First-principles data

Task: estimate the GGA-PBEsol result for Hf2MoSb (P4/mmm).
Answer: lowest zone-center optical phonon frequency (negative if imaginary) 86.69 cm⁻¹, phonon contribution to the basal-plane electrical resistivity at 300 K 36.45 micro-ohm cm, c-axis electron-phonon resistivity at 300 K 21.58 micro-ohm cm, EPC constant λ 0.524 and conduction-electron mean free path at 300 K 4.175 nm

Task: estimate the SevenNet-0 (machine-learned potential) result for D019 Fe3Sn (applied [11-20]–[0001] shear of +1.8%).
Answer: lowest zone-center optical phonon frequency (negative if imaginary) 71.14 cm⁻¹